interstitial O in the subsurface region of the N-terminated ε-TaN (10-11) surface, O coverage 9.5 atoms/nm² (8 per cell), most weakly bound atom at its most stable subsurface site within 2.15 Å of the surface, the rest staying adsorbed by r2SCAN+rVV10 on rescaled rev-vdW-DF2 geometries (remark: the same calculation in rev-vdW-DF2 missed its lab check on pure metals; the layer reconstructs the surface, and other reconstructions may be lower; a whole plane shifted sideways, so it may depend on the slab's size; reference state: metastable, as a structure with a displaced host atom lies lower) → energy relative to adsorbed O 0.17 eV
amorphous In-Ga oxide (In:Ga = 1:1), O atom (bonded to 2 In and 2 Ga; 3.84 Å from the defect) at interstitial H (charge -1; as H on metal; nearest metals Ga at 1.7 Å, Ga at 2.0 Å, In at 3.1 Å, In at 3.1 Å and In at 3.3 Å) by DFT-r2SCAN (remark: such values missed their lab check; a learned potential made the glass; usually not the lowest form at this charge) → ¹⁷O quadrupole coupling C_Q (eQV_zz/h) 2.92 MHz, quadrupolar asymmetry 0.68
uncovered (0001) face of ruthenium, band of the symmetric Ru-C stretch of CH2 bonded to three Ru (one mode per cell) at the reacting site after the step Me* → CH2* + H* (earlier: Me is adsorbed alone), cell area 1.0 nm² by rev-vdW-DF2 (remark: such values missed their lab check in r2SCAN+rVV10; the product may have lower forms) → harmonic frequency 540 cm⁻¹
Si(100)-(2×1), with one F on each dimer atom, recoil ejection of Si from the surface, kick along the outward normal to the Si atom, which has 4 Si-Si bonds to the surface and lies 2.71 Å below the highest atom, 1.18 nm² cell at 0 K by HSE06 on r2SCAN geometries (remark: the same calculation in r2SCAN missed its lab check on differences between elements' cohesive energies) → vertical dissociation energy for removing a neutral silicon atom at fixed geometry 9.13 eV
amorphous Ga-Zn mixed oxide with a molar Ga-to-Zn ratio of 1:2, Zn atom (bonded to 4 O at 1.91 to 2.10 Å), quenched sample no. 4, free of defects by DFT-r2SCAN (remark: such values missed their lab check; a learned potential made the glass) → C_Q(⁶⁷Zn) 34.1 MHz, quadrupolar asymmetry 0.41
the reaction Hf(NH3)Cl4* → Hf(NH3)Cl3* + Cl* on Hf/N-terminated HfN(100) by harmonic transition-state theory on r2SCAN+rVV10//rev-vdW-DF2 (remark: the same calculation in rev-vdW-DF2 missed its lab check on barriers) → decadic logarithm of the forward rate coefficient in s⁻¹ at 200 °C 2.4, decadic logarithm of the forward rate coefficient in s⁻¹ at 300 °C 4.2, decadic logarithm of the forward rate coefficient in s⁻¹ at 400 °C 5.4, lg(k$_{rev}$/s⁻¹) at 300 °C, site-normalised, unit coverages 9.1
near-interface V_Al, Si$_{3}$N$_{4}$ on the polar faces of Al$_{0.25}$Ga$_{0.75}$N, interface 1, metal-polar (0001) surface of Al$_{0.25}$Ga$_{0.75}$N adjoining Si$_{3}$N$_{4}$: site 5.8 Å within Al$_{0.25}$Ga$_{0.75}$N, bonded to 4 N by TASK (remark: one site in one model; a metastable level in HSE06; the defect moves or rebonds away from this site; the same calculation in HSE06 missed its lab check) → Fermi level position above the Al$_{0.25}$Ga$_{0.75}$N VBM where the stable charge state changes between +3 and +2 0.78 eV
1T-HfS$_{2}$, $\mathrm{Fe_{i}}$ by DFT-HSE06 (remark: a lower state may be missing; a further charge may be stable; this method missed its lab check) → highest stable charge state 2 e, lowest value of q among the stable charge states 0.00 e
β-Si$_{3}$N$_{4}$(0001) with 6.0 surface OH and 6.0 surface NH species per square nanometre, reaction O-H* + ZnEt2 → O-ZnEt* + C2H6 (first ligand exchange), 1.50 nm² surface cell by rev-vdW-DF2//r2SCAN+rVV10 (remark: r2SCAN+rVV10 missed its lab check on barriers) → activation energy from the adsorbed state 0.71 eV, saddle-point energy relative to the separated reactants 0.26 eV, reverse barrier height with respect to the products in their adsorbed state 1.73 eV, E$_{a}$,overall incl. desorption (largest energy increase from any state to a later one) 0.71 eV
In-Ga-Zn oxide (amorphous, 3:2:1 metal atomic ratio), In atom (bonded to 6 O; 3.40 Å from the defect) at an O vacancy with one H 3.5 Å away (charge -1; as H on metal; the missing O was bonded to 1 Ga and 3 Zn; the metals nearest to the vacant site are Zn at 1.5 Å, Ga at 1.7 Å, Zn at 2.0 Å, In at 3.3 Å and Ga at 3.5 Å) by DFT-r2SCAN (remark: such values missed their lab check, which had only other elements; a learned potential made the glass; metals trap two of the electrons, and in HSE06 such forms are almost never as stable as charge +1) → ¹¹⁵In C_Q 240 MHz, quadrupolar asymmetry 0.36
amorphous Ga-Zn mixed oxide with a molar Ga-to-Zn ratio of 5:1, O atom (bonded to 3 Ga; 3.26 Å from the defect) at an O vacancy holding two H (charge 0; as two H on metals; the missing O was bonded to 3 Ga; nearest metals Ga at 1.7 Å, Ga at 1.9 Å, Ga at 2.3 Å, Ga at 3.3 Å and Ga at 3.4 Å) by DFT-r2SCAN (remark: not checked against measurements; a learned potential made the glass; with the core hole its sign may differ) → initial-state contribution to the O 1s binding energy shift from the average over O atoms in the defect-free film 0.81 eV, initial-state ΔBE(O 1s) vs. the same atom without the defect 0.02 eV
hydroxylated monoclinic-phase HfO$_{2}$(-111) at 2.3 terminal plus 2.3 bridging OH per nm², reaction OH* + H2O2 → OOH* + H2O (surface group's replacement), 1.31 nm² supercell by r2SCAN+rVV10 (remark: not checked against measurements; the barrier may be largely the molecule's release from another site; the reference surface relaxed to a lower form; the surface rearranged as it relaxed) → activation energy from the adsorbed state 0.30 eV, relative energy of the TS (separated reactants = 0) -1.30 eV, back-reaction barrier from the surface-bound products 0.09 eV, overall ΔE‡ including the desorption step (greatest rise from any state to any that follows it) 1.34 eV